Calculated properties

Formula & Symmetry & System & observed & Theory & Remark & Result \\
\hline
InGaAl2O6 & R3 & neutral Ga vacancy, 40-atom cell & - & PBEsol & - & average displacement of first-nearest-neighbor atoms away from the defect site 0.176 Å; largest displacement of a host atom 0.260 Å \\
MoSTe & - & P substituting for S in a sheet, 14.3% P & - & HSE06 & doubtful & EA 4.09 eV \\
HfWO4 & Cmmm & (010) surface, 6.9 Å film & - & MACE-MPA-0 (machine-learned potential) & - & surface energy per unit area 0.93 J m⁻² \\
cubic TiAl2 & Fm-3m & (111)-oriented surface, 7.1 Å film & - & vdW-DF-cx & doubtful: it includes the strain energy of another functional's geometry & surface energy per unit area 1.13 J m⁻² \\
monoclinic ordered Nb0.25Ta0.75O2 & P2/m & - & - & PBE & - & ρ 8.792 g/cm3; mean nearest-neighbour (NN) spacing 2.019 Å; a 4.980 Å; b-axis length 2.904 Å; lattice parameter c 9.976 Å; lattice parameter β (conventional cell) 90.13 ° \\
triclinic ordered AlIn0.5Ga1.5AsN2 & P1 & - & - & PBEsol & doubtful & ε_s 14.5 \\
monoclinic Ir3PtGe2Si2 & Pm & - & - & PW91 & - & DOS near E_F (about ±0.4 eV) 0.299 states/eV per atom \\
1T-HfS2 & P-3m1 & - & a = 3.63 Å (1T), density 6.03 g/cm³ & PBE+D3(BJ) & - & a 3.605 Å; lattice parameter c 5.746 Å; ρ 6.229 g/cm3; mean nearest-neighbour (NN) spacing 2.541 Å; average spacing between neighboring layers 5.747 Å \\
triclinic SnSiGeO6 & P1 & - & - & MACE-MPA-0 (machine-learned potential) & - & bulk modulus B 30 GPa \\
orthorhombic ordered Zr0.75Ti0.25GeSi & C222 & - & - & PET-OMat-S (machine-learned potential) & - & cell volume per atom 17.0 Å³ per atom \\
hexagonal GaCoHf & P-62m & (10-10)-oriented surface, 17.9 Å film & - & PBEsol & - & surface energy per unit area 2.44 J m⁻² \\
chalcopyrite CuAlS2 & I-42d & Cd substituting for Cu, 1 in 8 & - & PBE & - & substitution energy E_sub 1.67 eV \\
trigonal GaAl2In3N6 & P31m & - & - & r²SCAN & - & estimated Vickers hardness (empirical correlation) 11.91 GPa; longitudinal sound velocity v_l (polycrystalline) 6.809 km s⁻¹; polycrystalline transverse sound velocity 3.676 km s⁻¹; elastic Debye temperature θ_D 518.3 K \\
monoclinic KO3Cl & - & (010)-oriented surface, 8.4 Å film & - & revTPSS & - & EA 1.12 eV \\
tetragonal Cd3SSe2 & I-4m2 & (100)-oriented surface, 6.5 Å film & - & HSE06@PBE & - & EA 3.94 eV \\
Sr2HfZrN4 & C2/m & - & - & PBEsol & - & calculated min. direct gap 0.651 eV \\